Simulation summary

compound & space group & system & method & d$_{min}$(Pd–S), q = +1 [Å] & Δr(Pd) from the lattice site, q = +1 [Å] & d$_{min}$(Pd–S), q = 0 [Å] & Δr(Pd) from the lattice site, q = 0 [Å] & d$_{min}$(Pd–S), q = -1 [Å] & Δr(Pd) from the lattice site, q = -1 [Å] \\
\hline
zinc-blende ZnS & F-43m & Pd on Zn's site & HSE06 & 2.36 & 0.05 & 2.37 & 0.21 & 2.37 & 0.05 \\